Computed values

We ran r2SCAN-D4/SMD//B3LYP-D4 on Ge-H bond breaking of GeH2(SiH3)-H, modeling SiGe, by water with the help of NH3 in aqueous medium (direct mechanism with no adduct intermediate, 3 additional explicit waters, etchant concentration 1 mol/L) (remark: this method missed its lab check; the change with temperature is unreliable; ωB97M-V's barriers for Ge and SiGe are far above those from measured etch rates) and found that its log₁₀(k_TST/s⁻¹) per bond (80 °C, [etchant] = 1 M) is -7.4.